Calculated properties

formula  space group  system  theory  remark  result  expt.
Sc4C2F  R-3m, no. 166  (11-20) surface, 6.6-Å-thick slab  r2SCAN  -  density of states within about 0.2 eV of the Fermi level 0.593 states/eV per atom  -
tristrontium aluminate  I4/mmm, no. 139  (101) surface, 7.4-Å-thick slab  HSE06  -  mean distance to the nearest neighbour 2.012 Å; distance between the film's outermost nuclei 7.029 Å; shortest distance between two atoms 1.747 Å  -
MgZnS2  I-42d  (110) surface, 3.9 Å film  r2SCAN+D4  -  ionization energy 6.58 eV  -
In3GaP2Sb2  R3m, no. 160  neutral indium vacancy (V_In) (next to 4 P), supercell of 32 atoms  HSE06  -  density of states within about 0.4 eV of the Fermi level 0.234 states/eV per atom  -
Li2CuO2  C2/m  Ni substituting for Li, 1 in 12  r2SCAN  -  net spin moment of the cell 7 μB; largest spin moment on one atom 1.388 μB  -
RbKNaSb  F-43m  (110) surface, 8.6 Å film  PBEsol  -  ionization energy 2.26 eV  -
indium(III) chloride  -  ultrathin sheet  MGGAC  -  ionization energy 9.00 eV  -
Hf2Nb2CN3  P4/mmm  Mo substituting for Hf (next to 6 N), 1 in 8  MS-B86bl  doubtful: it includes the strain energy of another functional's geometry  substitution energy 3.00 eV  -
Ir2RhCo3  P3m1, no. 156  (11-20) surface, 7.9-Å-thick slab  SOGGA  -  density of states within about 0.2 eV of the Fermi level 1.308 states/eV per atom; spin polarisation near the Fermi level -24.76 %; largest spin moment on one atom 1.879 μB  -
zinc oxide  I4cm, no. 108  (110) surface, 13.5-Å-thick slab  PBEsol  -  electron affinity 4.75 eV  ZnO (P63mc): electron affinity 4.45 eV
paratellurite (tellurium dioxide)  -  phosphorus-on-oxygen substitution (P_O), 12.5% P-doped  r2SCAN  -  lattice constant a 4.959 Å; lattice constant c 7.981 Å; mean distance from the doped site to its 2 nearest neighbours 2.575 Å; change in volume per atom 7.884 %  -
Pb2FeNbO6  Fm-3m, no. 225  -  PBEsol  -  energy of formation -1.71 eV/atom  -
CaAg2GaS4  I-42m, no. 121  tellurium-on-sulfur substitution (Te_S), substitution level 1/16  PBEsol  -  density of states within about 0.4 eV of the Fermi level 0.222 states/eV per atom  -
TiNi3Zn2  P4/mmm, no. 123  (110) surface, 5.8-Å-thick slab  PBEsol  -  density of states within about 0.2 eV of the Fermi level 0.598 states/eV per atom  -
Pt5Ni4  I4/mmm, no. 139  (110) surface, 22.7-Å-thick slab  r2SCAN  -  density of states within about 0.2 eV of the Fermi level 1.088 states/eV per atom; spin polarisation near the Fermi level -65.93 %; largest spin moment on one atom 1.061 μB  -
RbNbAsO5Cl  P4/nmm, no. 129  -  r2SCAN  -  lattice constant a 6.685 Å; lattice constant c 7.774 Å  -
AuAg4Al  Cmmm, no. 65  (010) surface, 6.3-Å-thick slab  MS0  doubtful: it includes the strain energy of another functional's geometry  surface energy 1.08 J/m2  -
Te2As2Se  R-3m, no. 166  -  r2SCAN+D3(BJ)  -  calculated band gap 0.62 eV  Te2As2Se (amorphous): optical gap 0.83 eV (298 K, photon energy where absorption coefficient is about 8 cm-1, optical transmission)
Cs2CaZn2Se4  C2/m  -  HSE06  -  density 4.584 g/cm³; mean distance to the nearest neighbour 2.771 Å; lattice constant a 16.18 Å; lattice constant b 4.222 Å; lattice constant c 8.416 Å; β of the conventional cell 108.5 °  -
BaHOCl  Pnma, no. 62  neutral hydrogen self-interstitial (H_i), supercell of 32 atoms  r2SCAN  -  net spin moment of the cell 1 μB; largest spin moment on one atom 0.064 μB  -
K2NaLi3Ni2O4  C222  -  r2SCAN  doubtful: the average over energy may be far from the value at the Fermi level itself, and can even change the other way  density of states within about 0.4 eV of the Fermi level 0.442 states/eV per atom  -
Bi2Sb2Te3Se3  -  ultrathin sheet  r2SCAN  -  mean electron mass 0.13 m_e  -
TlCuS  P4/nmm, no. 129  ultrathin sheet, thickness 1 layer  HSE06  -  electron affinity 2.20 eV  -
ordered Ge0.5Si6.5C  Cm, no. 8  neutral silicon vacancy (V_Si) (site 8 of 10), supercell of 32 atoms  PBEsol  -  density of states within about 0.4 eV of the Fermi level 0.193 states/eV per atom  -
copper tungstate  P21/c, no. 14  (001) surface, 5.3-Å-thick slab  N12  not the ground state; doubtful: it includes the strain energy of another functional's geometry  surface energy 0.24 J/m2  -
Rb3AuSn4  Pmmn, no. 59  -  r2SCAN  -  lattice constant a 7.261 Å; lattice constant b 13.22 Å; lattice constant c 6.617 Å  -
CuIn2PSe2  I-4m2  (100) surface, 6.2 Å film  r2SCAN+SOC  -  surface energy 0.62 J/m2  -
Ta4Pt2CoNiCu4Al4  I-42m, no. 121  -  r2SCAN  -  energy of formation -0.36 eV/atom  -
FeMoO4  F-43m  W substituting for Mo, 1 in 4  PBEsol+DMFT  -  largest lasting moment of a d shell in the paramagnet 3.762 μB; largest instantaneous moment of a d shell 3.802 μB  -
CaTaGe  P4/nmm  (101) surface, 7.2 Å film  HSE06  -  density of states within about 0.2 eV of the Fermi level 0.347 states/eV per atom  -
RhAsTe  P213  (001) surface, 12.3 Å film  r2SCAN  -  electron affinity 4.71 eV  -
Ag4Cu3  C2/m  (001) surface, 22.6 Å film  PBEsol  -  surface energy 1.18 J/m2  -